At the r2SCAN shifted to the HSE06 gap level, Y<sub>3</sub>BS<sub>6</sub> [Cmc2<sub>1</sub>, #36] shows a refractive index along the a axis at 589 nm of 2.58, a real part of the refractive index for E ∥ b at 589 nm of 2.51 and a refractive index n in the crystallographic c direction at λ = 589 nm of 2.58.
According to r2SCAN shifted to the HSE06 gap, RhYLa<sub>2</sub>O<sub>6</sub> [P2<sub>1</sub>/c, #14] has a n(589 nm, E ⊥ ab) of 2.19, a refractive index along the a axis at 589 nm of 2.21 and a real part of the refractive index for E ∥ b at 589 nm of 2.23.
At the r2SCAN+rVV10 shifted to the HSE06 gap level, FeK<sub>3</sub>Se<sub>3</sub> [P2<sub>1</sub>/c, #14] shows a real part of the refractive index for E ∥ b at 589 nm of 2.32, a refractive index (589 nm, nearly ⊥ bc plane) of 2.33 and a refractive index at 589 nm at 6° to the c axis of 2.51.
According to r2SCAN+rVV10 shifted to the HSE06 gap, C<sub>8</sub>H<sub>12</sub>CdN<sub>6</sub>S<sub>4</sub> [P2<sub>1</sub>/c, #14] has a real part of the refractive index for E ∥ b at 589 nm of 1.75, a refractive index at 589 nm for light polarized at 44° to a of 1.86 and a refractive index at 589 nm at 34° to the c axis of 2.01.
At the r2SCAN shifted to the HSE06 gap level, SrAg2TeO6 [P21/c] shows a refractive index at 589 nm for light polarized at 29° to a of 2.74, a real part of the refractive index for E ∥ b at 589 nm of 2.18 and a refractive index at 589 nm at 60° to the c axis of 1.92.
At the r2SCAN shifted to the HSE06 gap level, ScYOSe<sub>2</sub> [P4/nmm, #129] shows a refractive index at 589 nm (E ⊥ c) of 2.85 and a refractive index n in the crystallographic c direction at λ = 589 nm of 3.11.
At the r2SCAN+U shifted to the HSE06 gap level, Bi2FePdO6 [P21/c] shows a refractive index at 589 nm for light polarized at 20° to a of 3.12, a refractive index at 589 nm at 55° to the c axis of 3.43 and a real part of the refractive index for E ∥ b at 589 nm of 3.51.
According to r2SCAN shifted to the HSE06 gap+SOC, Bi<sub>2</sub>Ru<sub>3</sub>Zr<sub>2</sub> [R3m, #160] has a refractive index at 589 nm (E ⊥ c) of 4.71 and a refractive index n in the crystallographic c direction at λ = 589 nm of 4.40.
At the r2SCAN+rVV10 shifted to the HSE06 gap level, NpTl<sub>2</sub>O<sub>2</sub>Cl<sub>4</sub> [C2/m, #12] shows a refractive index at 589 nm for light polarized at 49° to a of 2.00, a real part of the refractive index for E ∥ b at 589 nm of 2.08 and a refractive index at 589 nm at 39° to the c axis of 2.09.
According to r2SCAN+rVV10 shifted to the HSE06 gap, C11H20Cl2GeN2 [Cc] has a refractive index at 589 nm at 25° to the c axis of 1.67, a real part of the refractive index for E ∥ b at 589 nm of 1.76 and a refractive index at 589 nm for light polarized at 41° to a of 1.77.
According to r2SCAN shifted to the HSE06 gap, CrNa<sub>3</sub>H<sub>6</sub> [R-3, #148] has a refractive index at 589 nm (E ⊥ c) of 1.75 and a refractive index n in the crystallographic c direction at λ = 589 nm of 1.76.
At the r2SCAN shifted to the HSE06 gap level, GeSi<sub>2</sub>S<sub>6</sub> [C2/c, #15] shows a n(589 nm, E ⊥ ab) of 2.36, a real part of the refractive index for E ∥ b at 589 nm of 2.41 and a refractive index along the a axis at 589 nm of 2.47.
At the r2SCAN+rVV10 shifted to the HSE06 gap level, Y<sub>2</sub>NBr<sub>3</sub> [C2/m, #12] shows a refractive index at 589 nm for light polarized at 22° to a of 2.10, a real part of the refractive index for E ∥ b at 589 nm of 2.13 and a refractive index at 589 nm at 53° to the c axis of 2.17.
According to r2SCAN+rVV10 shifted to the HSE06 gap, GaNpCl4 [R-3m] has a refractive index at 589 nm (E ⊥ c) of 1.96 and a refractive index n in the crystallographic c direction at λ = 589 nm of 1.99.
According to r2SCAN shifted to the HSE06 gap, CuRb<sub>2</sub>F<sub>5</sub> [P4/mmm, #123] has a refractive index at 589 nm (E ⊥ c) of 1.52 and a refractive index n in the crystallographic c direction at λ = 589 nm of 1.67.
According to r2SCAN+rVV10 shifted to the HSE06 gap, C<sub>8</sub>H<sub>12</sub>O<sub>2</sub>S [P2<sub>1</sub>, #4] has a refractive index at 589 nm for light polarized at 34° to a of 1.62, a real part of the refractive index for E ∥ b at 589 nm of 1.70 and a refractive index at 589 nm at 26° to the c axis of 1.71.